DFT results

Within HSE06@PBE, ordered Ge$_{0.625}$Si$_{0.375}$ (P3m1, No. 156) is found to have a calculated widest gap near the Fermi level of 0.930 eV and a calculated gap between filled and empty levels of 0.930 eV.
Within Stillinger-Weber (force field), zinc-blende ZnSe(110) surface (F$\bar{4}$3m, No. 216) (11.9 Å thick layer) is found to have a surface energy of 0.95 J/m2. Experimentally, it has a surface energy of 0.6 J/m² ((110) face, fracture energy, fracture experiments).
Within HSE06, a sheet of Hf2SnS3Se3 is found to have an electron affinity of 5.18 eV.
Within TPSS, a $\mathrm{Sb_{Mg}}$ center in MgCr$_2$O$_4$ (I4$_1$/amd, No. 141) (1 in every 4 substituted) (remark: doubtful) is found to have a net spin moment of the cell of 0.101 μB and a largest spin moment on one atom of 2.836 μB.
Within r²SCAN, SnPbSi$_2$CGe$_3$ (Pm, No. 6) is found to have a formation energy of 0.37 eV/atom.
NbWSi$_4$ (Cmmm, No. 65) was studied in r2SCAN+rVV10, where its density of states within about 0.2 eV of the Fermi level equals 0.244 states/eV per atom.
Within TPSS, CsKCd2Cl6 (Fm-3m) is found to have an electron effective mass of 0.26 m_e.
A $\mathrm{Br_{Te}}$ center (site 3 of 3) in ordered MoSSe$_{0.25}$Te$_{0.75}$ (P3m1, No. 156) (1 in every 9 substituted) was studied in LDA (remark: doubtful), where its net spin moment of the cell equals 0.355 μB and its largest spin moment on one atom equals 0.083 μB.
Within HSE06@PBE, the (0001) surface of α-quartz SiO2 (P3121) (9.1 Å film) is found to have an ionization potential of 9.76 eV. As measured, SiO2 (amorphous) has an ionisation energy of 9.4 eV.
Bi substituting for Se in PbSe (Cmcm) (1 in 12) was studied in PBEsol (remark: doubtful: it includes the strain energy of another functional's geometry), where its substitution energy equals 1.94 eV.
C substituting for N (site 4 of 8) in Ge3Si3N8 (Pm) (1 in 16) was studied in HSE06@PBE, where its calculated widest gap near the Fermi level equals 2.378 eV, its calculated gap between filled and empty levels equals 2.005 eV, its net spin moment of the cell equals 1 μB and its largest spin moment on one atom equals 0.245 μB.
Within PBEsol, CuPt-ordered GaAs$_{0.5}$Sb$_{0.5}$(11$\bar{2}$0) surface (8.3 Å thick layer) is found to have an ionization potential of 4.76 eV.